First-principles data

intermetallic Cu5ZnAl4 (space group P4/mmm) was studied in r2SCAN meta-GGA, where its resistivity times mean free path along worst axis equals 14.0 ×10⁻¹⁶ Ω m².
Within r2SCAN meta-GGA, Sc8Ge3Se4S (space group R-3m) is found to have a resistivity times mean free path along worst axis of 25.7 ×10⁻¹⁶ Ω m².
intermetallic La5Al9 (space group R-3m) was studied in r2SCAN meta-GGA, where its resistivity times mean free path along worst axis equals 25.0 ×10⁻¹⁶ Ω m² and its spin polarisation of current equals 10 %.
the strontium ruthenium silicide SrRuSi (space group P4/nmm) was studied in r2SCAN meta-GGA, where its resistivity times mean free path along worst axis equals 244 ×10⁻¹⁶ Ω m².
Within r2SCAN meta-GGA, intermetallic Ti2Pd9Au (space group P4/mmm) is found to have a resistivity times mean free path along worst axis of 33.8 ×10⁻¹⁶ Ω m².
Within r2SCAN meta-GGA, CrNi7 (space group P4/mmm) is found to have a resistivity times mean free path along worst axis of 7.63 ×10⁻¹⁶ Ω m² and a spin polarisation of current of -10 %.
SrAg3Ga3 (space group P21/m) was studied in r2SCAN meta-GGA, where its resistivity times mean free path along worst axis equals 26.3 ×10⁻¹⁶ Ω m².
intermetallic HfNiRhCu (space group Pmmm) was studied in r2SCAN meta-GGA, where its resistivity times mean free path along worst axis equals 41.2 ×10⁻¹⁶ Ω m².
Within r2SCAN meta-GGA, intermetallic V3Au (space group Cmmm) is found to have a resistivity times mean free path along worst axis of 24.4 ×10⁻¹⁶ Ω m².
the yttrium cobalt antimonide YCo2Sb2 (space group P4/nmm) was studied in r2SCAN meta-GGA, where its resistivity times mean free path along worst axis equals 22.9 ×10⁻¹⁶ Ω m² and its spin polarisation of current equals 27 %.
intermetallic PtAl3 (space group P2_1/m) was studied in r2SCAN meta-GGA, where its resistivity times mean free path along worst axis equals 20.3 ×10⁻¹⁶ Ω m².
Within r2SCAN+rVV10, intermetallic Ba2Mg3Bi4 (space group Cmce) is found to have a resistivity times mean free path along worst axis of 313 ×10⁻¹⁶ Ω m².
Within r2SCAN meta-GGA, Sn (space group P63/mmc) is found to have a resistivity times mean free path along worst axis of 7.29 ×10⁻¹⁶ Ω m².
CuAu5Si (space group P4/mmm) was studied in r2SCAN meta-GGA, where its resistivity times mean free path along worst axis equals 11.0 ×10⁻¹⁶ Ω m².
Within r2SCAN meta-GGA, intermetallic Sc2HfPt9 (space group P4/mmm) is found to have a resistivity times mean free path along worst axis of 15.8 ×10⁻¹⁶ Ω m².
Within r2SCAN meta-GGA, the uranium chromium phosphide UCrP (space group P2_1/m) is found to have a resistivity times mean free path along worst axis of 58.8 ×10⁻¹⁶ Ω m².
intermetallic Ti3Pd5 (space group Ibam) was studied in r2SCAN meta-GGA, where its resistivity times mean free path along worst axis equals 24.3 ×10⁻¹⁶ Ω m².
the strontium platinum copper silicide SrPt2CuSi2 (space group P-3m1) was studied in r2SCAN meta-GGA, where its resistivity times mean free path along worst axis equals 183 ×10⁻¹⁶ Ω m².
the actinium cobalt rhodium oxide Ac2CoRhO6 (space group P2_1/c) was studied in r2SCAN+U, where its resistivity times mean free path along worst axis equals 438 ×10⁻¹⁶ Ω m² and its spin polarisation of current equals -100 %.
intermetallic Ti2Ni4Ga3 (space group C2/m) was studied in r2SCAN meta-GGA, where its resistivity times mean free path along worst axis equals 20.8 ×10⁻¹⁶ Ω m².
the barium zinc bismuth arsenide BaZnBiAs (space group I4/mmm) was studied in r2SCAN+rVV10, where its resistivity times mean free path along worst axis equals 150 ×10⁻¹⁶ Ω m².
Within r2SCAN meta-GGA, intermetallic Ta2RhPt (space group P4/mmm) is found to have a resistivity times mean free path along worst axis of 7.58 ×10⁻¹⁶ Ω m².
Within r2SCAN+rVV10, C8H3ClN3OS4 (space group Pna2_1) is found to have a resistivity times mean free path along worst axis of 399 ×10⁻¹⁶ Ω m² and a spin polarisation of current of 58 %.
Within r2SCAN meta-GGA, intermetallic NbPd2Au2 (space group C2/m) is found to have a resistivity times mean free path along worst axis of 24.9 ×10⁻¹⁶ Ω m².
the sodium silver technetium chloride NaAg2TcCl8 (space group P2/m) was studied in r2SCAN+rVV10, where its resistivity times mean free path along worst axis equals 782 ×10⁻¹⁶ Ω m².
La2Ni4GeAs3 (space group P-4m2) was studied in r2SCAN meta-GGA, where its resistivity times mean free path along worst axis equals 27.4 ×10⁻¹⁶ Ω m².
Within r2SCAN meta-GGA, Ce3NiSi3 (space group Imm2) is found to have a resistivity times mean free path along worst axis of 104 ×10⁻¹⁶ Ω m² and a spin polarisation of current of -19 %.
Within r2SCAN meta-GGA, intermetallic SrRhGa (space group P4/nmm) is found to have a resistivity times mean free path along worst axis of 89.3 ×10⁻¹⁶ Ω m².
Within r2SCAN meta-GGA, the barium silver germanide Ba3Ag4Ge2 (space group C2/m) is found to have a resistivity times mean free path along worst axis of 148 ×10⁻¹⁶ Ω m².
Within r2SCAN meta-GGA, TaPd6Ag (space group P4/mmm) is found to have a resistivity times mean free path along worst axis of 16.7 ×10⁻¹⁶ Ω m².
Within r2SCAN meta-GGA, TiNb4Mn5 (space group P4/mmm) is found to have a resistivity times mean free path along worst axis of 16.2 ×10⁻¹⁶ Ω m².
CaY2In9 (space group P4/mmm) was studied in r2SCAN meta-GGA, where its resistivity times mean free path along worst axis equals 13.1 ×10⁻¹⁶ Ω m².